First-principles data

[r²SCAN] Ni₄GaAl (C2/m, #12): ΔE_f = -0.34 eV atom⁻¹
[r²SCAN] Sc₃Cu₂In₃ (P6̄2m, #189): ΔE_f = -0.44 eV atom⁻¹
[r2SCAN+rVV10] cubic barium hafnium sulfide: ΔE_f = -2.13 eV atom⁻¹
[r2SCAN+rVV10] LiSc₃I₈ (R3̄m, #166): ΔE_f = -1.38 eV atom⁻¹
[r²SCAN] Ti₃FeIr₂GaAl₂ (Amm2, #38): ΔE_f = -0.72 eV atom⁻¹
[r2SCAN+rVV10] AgSe₃I (Pmna, #53): ΔE_f = -0.12 eV atom⁻¹
[r²SCAN] MnRhS₄ (P2₁/c, #14): ΔE_f = -0.58 eV atom⁻¹
[r²SCAN] FeZn₅ (Cm, #8): ΔE_f = 0.01 eV atom⁻¹